DFT results

formula  space group  system  method  wavenumber of the lowest-lying optical phonon at the Brillouin zone centre (negative if imaginary) [cm^-1]
TaCoO3  R-3  lattice parameters set to CoVO3 values  PET-OMat-S (machine-learned potential)  124.9